Calculated properties

1. Ru(0001) with 1 ML of H in fcc sites, surface Ru atom (bonded to 2 H and 9 Ru, and to F of the adsorbate; level with the adsorbate-free surface's top heavy atom; one of 3 alike) beside reacted XeF2 (split into Xe (with no bond to the surface), F (on Ru) and HF (with H from the slab, with no bond to the surface)), adsorbed at an areal density of 0.99/nm²: r²SCAN+rVV10 (remark: other products may be lower) distance from Ru to its nearest bonded H neighbour 1.90 Å, distance from Ru to its farthest bonded H neighbor 1.91 Å, shortest Ru–Ru bond length 2.60 Å, d_max(Ru–Ru) 2.74 Å, bond length between surface Ru and adsorbate F 2.23 Å